* conversion of acac* and O* into CH$_{3}$C(O)CHC(CH$_{2}$)O* and OH* over Ru(0001), acac: acetylacetonate: harmonic transition-state theory on r2SCAN+rVV10//rev-vdW-DF2 (remark: the same calculation in rev-vdW-DF2 missed its lab check on barriers) log10 of the site-normalized forward rate constant in s⁻¹ at unit coverages, 200 °C 1.2, log10 of the site-normalized forward rate constant in s⁻¹ at unit coverages, 300 °C 3.3, log10 of the site-normalized forward rate constant in s⁻¹ at unit coverages, 400 °C 4.8, log10 of the reverse rate constant in s⁻¹ at 300 °C, per site at unit coverages 3.4
* low-density a-SiO$_{2}$, reaction Si-O + H2O → Si-OH + H-O of one molecule with one Si-O bond, at one 1.63 Å bond picked for a low transition state and for a low product, with the attacked Si bonded to 4 O, and the leaving O to 2 Si at an angle of 160° to the bond: PBE0-D3(BJ) on r2SCAN+rVV10 geometries (remark: the glass is a bond-switching model) computed supercell bandgap at the Γ point prior to insertion of the molecule 8.24 eV, computed Γ-point electronic gap of the cell in the initial state (molecule in place, not yet reacted) 7.82 eV, computed supercell bandgap at the Γ point in the transition state 7.97 eV, computed E$_{g}$ (supercell, Γ, product state) 8.12 eV
* a vacancy of O at the 180° domain wall on (010) in polar orthorhombic (Pca21) HfO2, with the tetragonal pattern reversed and the polar layers in register, which is locally Pbca, charge 0, defect at (0.25, 0.75, 0.25) of the non-polar parent's cell, 3-fold O site, one defect per 53 Å² of wall, wall moving with oxygen crossing the cation plane: r2SCAN+rVV10 (remark: not checked against measurements) energy barrier for the DW to step through the point defect, easy direction of motion 0.728 eV, energy barrier for the DW to step through the point defect, hard direction of motion 0.788 eV, overall energy barrier for the domain wall to pass the defect, easier direction 0.876 eV, E$_{a}$ for domain-wall motion past the defect (overall, hard direction) 0.890 eV, E$_{b}$ of the pristine domain wall (same wall area) 0.826 eV
* reaction of H$_{2}$O$_{2}$ with GeF(OH)$_{2}$(SiH$_{3}$) in water to give H$_{2}$O and GeF(OH)$_{2}$(OSiH$_{3}$), undissociated molecules at 1 mol/L in pure water, no explicit solvent: ωB97M-V/C-PCM//B3LYP-D4 (remark: checked against only a few measurements) change in Gibbs energy on reaction at 25 °C -433.4 kJ mol⁻¹
* Al$_{3}$Sc in Pm-3m, no. 221, free-standing (111) slab, 0.71 nm thick,, 3 atomic layers, 300 K, current along [1-21]: RPBE on rescaled r2SCAN geometries (remark: not checked against measurements) ballistic Landauer conductance per width 3.24 G₀/nm, ballistic conductance per unit area 0.351 ×10¹⁵ S/m², ratio of ballistic conductance per cross-sectional area to that of the bulk 0.631, conductivity ratio σ/σ$_{bulk}$ assuming equal, constant relaxation times 0.293
* TiI4 adsorbed on bare Cu(111), coverage 1.14 per nm², intact: r2SCAN+rVV10 total Bader charge summed over the adsorbate atoms, net of nuclear charge -0.38 e, Δφ upon adsorption -0.35 eV, absolute value of the Hirshfeld magnetic moment on the adsorbate 1.36 Bohr magnetons
* gaseous TiI⁺, triplet, cation of: titanium monoiodide: PBE0-D3(BJ)//ωB97X-D3(BJ) (remark: the singlet is spin-contaminated, so the true gap is probably about twice this) electronic energy of the singlet state with respect to the triplet state 0.45 eV
* amorphous phase of In-Ga-Zn-O with 3:1:2 cation stoichiometry, O atom (bonded to 4 In; 2.83 Å from the defect) at interstitial H (charge -1; as H on metal; nearest metals In at 1.8 Å, In at 2.0 Å, In at 2.8 Å, In at 3.0 Å and In at 3.4 Å): r2SCAN (remark: such values missed their lab check; a learned potential made the glass; usually not the lowest form at this charge; includes a lasting rearrangement of the glass; the sign means little, as η is near 1) ¹⁷O quadrupolar coupling constant C_Q -2.50 MHz, quadrupole asymmetry parameter η 0.99
* In$_{3}$AlAs$_{4}$ in P-43m, no. 215, point defect P$_{\mathrm{As}}$, an ordered alloy: HSE06 single stable charge state of the dopant 0.00 e
* bare Pnma-NiSi(010) (shortest cell edge along b), surface Si atom (bonded to H, 4 Ni and Si; 0.2 Å above the adsorbate-free surface's top heavy atom) beside reacted HCl (split into Cl (on Si) and H (on Si)), coverage 0.89 per nm²: RPBE ΔSCF on r2SCAN+rVV10 geometries (remark: its lab check passed, but had no case like this; the thin slab distorts; the surface is metastable, as it has a lower form; other products may be lower) Si 2p3/2 core-level binding energy (CLBE, Fermi-level reference, aligned to one measured peak) 99.23 eV, Si 2p3/2 BE shift from the substrate signal -0.45 eV
* Si(111), with one F on each top Si atom, etch step (*Si)3Si• + CH2F2(g) → (*Si)3SiF + CH2F(g) (the dangling bond taking F from CH2F2), 1.15 nm² cell: r2SCAN+rVV10 (remark: its electronic state is in doubt) ΔE$_{ZPE}$ for the barrier measured from the adsorbed state -0.05 eV, change in zero-point energy from the separated reactants to the transition state -0.02 eV
* gas-phase silylation reaction CuI + SiH$_{4}$ → Cu(SiH$_{3}$) + HI: PW6B95-D3(BJ)//ωB97X-D3(BJ) (remark: not checked against measurements) ΔH$_{rxn}$ at 298 K 102.7 kJ mol⁻¹
* ZnTe in F-43m, As on Te's site, in the growth that favours it most, with chemical potentials relative to the elements of -0.2 eV for As and -0.87 eV for Te: r2SCAN+rVV10 with HSE06 band edges (remark: not checked against measurements) E$_{form}$ at the VBM (q = +1) 1.44 eV, E$_{form}$ at the VBM (q = -1) 1.04 eV, defect formation enthalpy with the Fermi energy at midgap -0.12 eV
* Ta replacing one Si atom at a depth of 0.6 Å in Ni-terminated δ-Ni$_{2}$Si(100), axes b < a < c: rev-vdW-DF2 (remark: this method missed its lab check on pure metals; reference state: metastable, as a structure with a displaced host atom lies lower) segregation energy relative to the equivalent site 3.5 Å below the surface (negative if this site is favored) 0.08 eV
* bare TiN(100) slab, reaction IiPr → C9H15N2* + H* (by C-H scission, on the surface's metal atoms; IiPr = 1,3-diisopropylimidazol-2-ylidene), 1.16 nm² cell, gas at 10 Pa: transition-state theory on rev-vdW-DF2//r2SCAN+rVV10 (remark: this method missed its lab check on sticking probabilities) log10 of the back-reaction rate constant in s⁻¹ at 250 °C 1.0, base-10 logarithm of the reactive sticking coefficient, 250 °C -6.2
* rutile SnO$_{2}$ in P4$_{2}$/mnm, no. 136, migration of the Mn interstitial, path: the lowest for long-range travel along one line, charge +3: PBEsol (remark: the supercell may bias an open shell's anisotropy; not checked against measurements) lowest principal value of the migration dipole tensor, P$_{saddle}$ − ⟨P$_{ground}$⟩ with the ground state averaged over its orientations (positive when it dilates the lattice) 0.5 eV, intermediate principal value of the saddle-point elastic dipole tensor relative to the orientation-averaged ground state (positive = expansive) 2.3 eV, largest eigenvalue of ΔP$_{ij}$ = P$_{ij}$(saddle) − ⟨P$_{ij}$(ground state)⟩ averaged over orientations (positive for lattice expansion) 2.3 eV
* RhHg2 in P4/mmm, r2SCAN structure: HSE06 Sharvin conductance per unit area through the (001) plane 0.483 ×10¹⁵ S/m², Sharvin conductance per unit area through the (100) plane 0.439 ×10¹⁵ S/m², Sharvin conductance per unit area through the (110) plane 0.556 ×10¹⁵ S/m², Sharvin conductance per unit area through the (101) plane 0.441 ×10¹⁵ S/m², Sharvin conductance per unit area through the (111) plane 0.422 ×10¹⁵ S/m²
* Si substituting for one Al atom in the top layer of Al/Ni-terminated NiAl(110): rev-vdW-DF2 Si height above the topmost atoms of the clean surface -0.12 Å, Si offset from the lattice site 0.12 Å, shortest Si–Ni distance 2.41 Å, shortest Si–Al distance 2.89 Å, q$_{Bader}$(Si) 0.07 e, largest atomic displacement in the host lattice 0.09 Å
* neutral Se atom interacting with a neutral I atom in vacuum, lowest electronic state found, classical scattering by the repulsive part of the potential, by centre-of-mass energy: scalar-relativistic PBE0 (remark: not checked against measurements) σ$_{m}$ at 100 eV 5.19 Å², σ$_{m}$ at 300 eV 3.21 Å², σ$_{m}$ at 1000 eV 1.77 Å², σ$_{m}$ at 3000 eV 0.923 Å²
* S atom adsorbed on the clean Co(0001) surface, coverage 1.19 per nm²: r2SCAN+rVV10 total Bader charge summed over the adsorbate atoms, net of nuclear charge -0.66 e, Δφ upon adsorption 0.11 eV, absolute value of the Hirshfeld magnetic moment on the adsorbate 0.16 Bohr magnetons
* clean Mo(110), inhibitor layer of acetone (bound by acetone → C3H5O* + ½ H2), 1.54 nm² cell: r2SCAN+rVV10 (remark: this method missed its lab check on layers' densities and losses) reaction energy per newly adsorbed molecule as the surface density rises from 3.9 to 4.6 molecules/nm² -0.57 eV, reaction energy per newly adsorbed molecule as the surface density rises from 4.6 to 5.2 molecules/nm² 0.08 eV
* gaseous tris(diethylamido)aluminium (Al(NEt2)3), C atom (bonded to 2 H, N and C; one of 6 alike), isolated molecule: RPBE ΔSCF on r2SCAN+rVV10 geometries (remark: its lab check passed, but lacked some of these elements) C 1s BE (vs. E$_{vac}$, one-point calibration to experiment) 290.75 eV, shift in C 1s core ionisation energy relative to carbon attached to 4 H in CH$_{4}$ gas -0.09 eV
* H adsorbed on clean Ge(100)-p(2×2) with tilted dimers, 6.3 atoms/nm², reaction 1/2 H2(g) → H(surface), 1.28 nm² cell: rev-vdW-DF2//r2SCAN+rVV10 (remark: r2SCAN+rVV10 missed its lab check on metals) mean energy change of the reaction on going from zero to this coverage -0.44 eV, mean ΔE$_{rxn}$ from 4.7 nm⁻² up to this coverage -0.47 eV
* gaseous Nb(O)Me2, name: dimethyloxoniobium: ωB97M-V//ωB97X-D3(BJ) Nb 4d character of the vertically ionized orbital 70 %, Nb 5s character of the vertically ionized orbital 18 %, contribution from outside the free atoms' occupied shells to the orbital emptied by vertical ionisation 5 %, r$_{rms}$ of the orbital vacated on vertical ionisation 1.5 Å
* tetragonal (P42/nmc) HfO2 with Ti on 12.5% of the cation sites, clamped to the polar phase's (111) plane at 0% biaxial strain, in its own lowest orientation, one quasi-random Hf28Ti4O64 cell: r2SCAN (remark: the same calculation in r2SCAN+rVV10 missed its lab check; the tetragonal cell is distorted, and is tetragonal only on average) mean static relative permittivity at constant strain 31.7, static ε$_{zz}$ at fixed strain, z along the film normal and the fourfold axis at about 55° to z 31.4, lowest principal static κ at fixed strain 18.7, ε$_{2}$^S (static, ε$_{1}$^S ≤ ε$_{2}$^S ≤ ε$_{3}$^S, principal values) 37.1, highest principal static relative permittivity at constant strain 39.2
* ZnInGaO$_{4}$ in R3m, no. 160, point defect Co$_{\mathrm{Zn}}$: DD-RSH-CAM (remark: the carriers may be the host's own; a charge may not be stable; this method missed its lab check) maximum stable charge state 3 e
* TS3 of the aqueous Si(OH)$_{3}$-NHSiF$_{3}$ + OH⁻ reaction (Si–N cleavage, cluster model of SiN_x), 3 further explicit waters, etchant at 1 mol/L, associative path; at this point: Si-N breaks: B3LYP-D4/C-PCM r(Si–N_leaving) 2.361 Å, magnitude of the imaginary frequency ν‡ 143 cm⁻¹
* gaseous Sc(NH2), name: amidoscandium: ωB97M-V without VV10//ωB97X-D3(BJ) molecular dipole moment 0.03 D
* amorphous phase of In-Ga-Zn-O with 1:3:2 cation stoichiometry, O atom (bonded to 1 In and 2 Ga; 2.94 Å from the defect) at interstitial H (charge -1; as H on metal; nearest metals Zn at 1.8 Å, In at 1.9 Å, Ga at 2.7 Å, In at 3.2 Å and Ga at 3.2 Å): r2SCAN (remark: such values missed their lab check; a learned potential made the glass; usually not the lowest form at this charge) ¹⁷O quadrupolar coupling constant C_Q 5.53 MHz, quadrupole asymmetry parameter η 0.83
* gaseous Mn(CO)2, name: dicarbonylmanganese: PBE0-D3(BJ)//ωB97X-D3(BJ) (remark: not checked against measurements) ionisation energy (vertical) 7.00 eV, EA_v 0.53 eV
* amorphous phase of In-Ga-Zn-O with 1:1:2 cation stoichiometry, In atom (neighbours O at 2.06, 2.08, 2.14 and 2.26 Å; nearest metal Zn at 2.99 Å; 3.03 Å from the defect) with the most spin in its sphere at an O vacancy holding one H (charge 0; as H on metal; the missing O was bonded to 1 In and 2 Zn; nearest metals Zn at 1.8 Å, Zn at 2.2 Å, Zn at 2.8 Å, In at 3.0 Å and Zn at 3.3 Å): HSE06 on r2SCAN geometries (remark: a learned potential made the glass; it may ionize in a larger cell; this form is never the stable one in HSE06) s contribution to the local spin moment in the PAW sphere 0.094 electrons, spin-up minus spin-down p occupancy of the atom's PAW sphere 0.060 electrons, d-projected spin population within the atomic PAW sphere 0.019 electrons
* freestanding Hf$_{0.5}$Zr$_{0.5}$O$_{2}$ membrane with (-101) faces and 8 cation layers, derived from the monoclinic P21/c polymorph, Hf and Zr in alternate planes, with 1 × (O replaced by NH) on each face per 35 Å² cell: r2SCAN+rVV10 (remark: not checked against measurements) surface stress along the 5.21 Å cell edge (tensile positive) -1.88 N/m, τ$_{⊥}$ (surface stress normal to the 5.21 Å cell edge, tension positive) 4.44 N/m, shear surface stress along the 5.21 Å cell edge (absolute value) 0.01 N/m